Ru₃Y₃Zn in Cmcm, No. 63
functional: r²SCAN
shear modulus of elasticity: 30.0 GPa
Young's modulus: 82.0 GPa
Poisson ratio (ν): 0.37
density ρ: 7.30 g/cm³
bulk modulus B: 102 GPa
AU: 0.55